Simulation summary

Calculations on ordered In0.2Al0.8P0.8As0.2 (I-4, no. 82) with PBEsol yield a c13 of 61.25 GPa, a c33 of 117.2 GPa, a c44 of 54.45 GPa, a polycrystalline Poisson's ratio ν (Hill average) of 0.278, a calculated Vickers hardness (empirical relation) of 6.276 GPa and a vL (polycrystal) of 6.489 km s⁻¹.

Calculations on TiNb3Co7Cu (R3m, no. 160) (-4.5% strain applied along the [11-20] axis) with r²SCAN yield a stress along the uniaxial loading direction (positive for tension) of -15.67 GPa.

With OFR2, we obtain for Pt3TeS3Se2 (P3m1, no. 156) (biaxial ε∥ = -2%, (0001) plane) a density of electronic states g(E) within roughly 0.2 eV on either side of the Fermi level of 0.130 states/eV per atom.

With OFR2, we obtain for Ni2PdAl (P4/mmm, no. 123) a total magnetic moment per atom of 0.19 μB per atom.